Calculated properties

crystal; space group; case; theory; remark; ΔE_sub [eV]
rock-salt CaO; Fm-3m; Ge substituting for O, 1 in 27; HSE06 hybrid DFT; doubtful: it includes the strain energy of another functional's geometry; 10.81
orthorhombic Zr₃Ga₅; Cmcm; Al_Ga (site 1 of 3), 1/20 substitution; HSE06 hybrid DFT; -; 0.16
trigonal LaPt₂B; P3₂12; Ba_La, 1/9 substitution; TM; doubtful: it includes the strain energy of another functional's geometry; 1.46
tetragonal Cu₂ZnSnS₄ (CZTS); I4̄; Ca_Zn, 1/4 substitution; r2SCAN meta-GGA; -; -1.82
trigonal Mg₃CdZn₄S₈; P3m1; Li_Mg (site 1 of 3), 1/9 substitution; PET-OMat-S (machine-learned potential); -; 1.24
Pd2AgTe4; Fd-3m; Bi substituting for Ag, 1 in 8; r2SCAN meta-GGA; doubtful; 0.54
monoclinic MgB₇ (magnesium heptaboride); C2/m; Sn_Mg (12-fold site), 1/8 substitution; rMS-RPBEl; doubtful: it includes the strain energy of another functional's geometry; 5.33
tetragonal MgMoIr₂; P4/mmm; Pd_Ir, 1/16 substitution; HSE06 hybrid DFT; -; -0.05
LuH2O2Cl; Pnma; Br substituting for Cl, 1 in 8; DFT (PBEsol); -; 0.51
orthorhombic Ba₂ZnBi₂; Cmc2₁; Sn_Bi (8-fold site), 1/12 substitution; HSE06 hybrid DFT; -; 1.27
D019 Fe₃Ga; -; Cr_Fe, 1/18 substitution; PET-OMat-S (machine-learned potential); -; 0.62
beta-Y2Si2O7; C2/m; Cd substituting for Si, 1 in 6; PET-OMat-S (machine-learned potential); -; 10.27
NiAs-type aluminum phosphide; P6₃/mmc; Mo_Al, 1/24 substitution; BLYP; doubtful: it includes the strain energy of another functional's geometry; 0.93
monoclinic YScInN₃; C2; Ti_In (site 1 of 2), 1/6 substitution; HSE06 hybrid DFT; doubtful: it includes the strain energy of another functional's geometry; -3.05
rhombohedral RbLaTl₂Br₆; R3; Cs_Rb, 1/4 substitution; r2SCAN meta-GGA; -; -0.05
trigonal ZrNb₂CN₂; P3̄m1; Hf_Zr, 1/4 substitution; mBEEF; doubtful: it includes the strain energy of another functional's geometry; -0.04
monoclinic Y₅ScN₆; C2/m; La_Y (site 3 of 3), 1/15 substitution; PET-OMAD-S (machine-learned potential); -; 2.31
monoclinic Cu₂HgSnSSe₃; Cm; Cl_Se (site 1 of 2), 1/12 substitution; HSE06 hybrid DFT; doubtful: it includes the strain energy of another functional's geometry; 0.51
Hf2Zr7; P-62m; Ti substituting for Hf, 1 in 6; r2SCAN meta-GGA; -; 0.07
tetragonal Zr₂Si (dizirconium silicide); I4/mcm; La_Zr, 1/16 substitution; r2SCAN+SOC; doubtful: it includes the strain energy of another functional's geometry; 1.79
pyrite-type GeN₂; -; P_N, 1/16 substitution; HSE06 hybrid DFT; doubtful: it includes the strain energy of another functional's geometry; 2.51
tetragonal Mg₃BN₃ (magnesium boron nitride); P4/mmm; Hg_B, 1/8 substitution; DFT (PBEsol); -; 4.38
Sr5Ag2In; Fmmm; Ba substituting for Sr (9-fold site), 1 in 20; r2SCAN meta-GGA; -; 0.11
Ti5Ge3; P63/mcm; Co substituting for Ge, 1 in 12; DFT (PBEsol); -; 1.78
Ta2GaC MAX phase; P63/mmc; Pb substituting for Ta, 1 in 16; HSE06 hybrid DFT; -; 5.66
D022 NbPd3; I4/mmm; Ag substituting for Pd (site 1 of 2), 1 in 27; r2SCAN+D3(BJ)-ATM; -; 0.99
tetragonal CaPdBN; P4/nmm; Sr_Ca, 1/16 substitution; rVV10; doubtful: it includes the strain energy of another functional's geometry; 0.31
Sr2ZnSb2; Ibam; Te substituting for Sb, 1 in 12; r2SCAN+D3(BJ)-ATM; doubtful: it includes the strain energy of another functional's geometry; -0.59
NaCrSe2; R3m; As substituting for Se (site 2 of 2), 1 in 14; r2SCAN+rVV10; doubtful: it includes the strain energy of another functional's geometry; 2.08
NbW3Se8; Imm2; Sb substituting for W (site 1 of 2), 1 in 6; HSE06 hybrid DFT; doubtful: it includes the strain energy of another functional's geometry; 3.73
Pd2Sn4Sb; R-3m; Co substituting for Pd, 1 in 8; PET-OMat-S (machine-learned potential); -; 0.91
MgSnZn2O4; Cm; Ga substituting for Zn (site 2 of 2), 1 in 8; PET-OMat-S (machine-learned potential); -; -0.50